When an O vacancy–F complex in the interface region of Al2O3 on the Ga-terminated (001) surface of GaAs (0.1 Å into the amorphous Al2O3 from interface 1, the upper cation-terminated (001) face of GaAs against Al2O3) is calculated with DFT-r2SCAN (remark: one site in one model; includes a wider rearrangement of the stack; a lower structure may be missing; not checked against measurements), the F dissociation energy to an interstitial site 5.5 Å into a-Al2O3, EF at the GaAs VBM (positive if bound) is 0.85 eV, the EB for F relative to F_i 5.5 Å into a-Al2O3 (EF at GaAs midgap, EB > 0 bound) is 0.85 eV and the F binding energy, EF at the bottom of the GaAs conduction band, reference interstitial F 5.5 Å into amorphous Al2O3, positive when bound is 0.85 eV.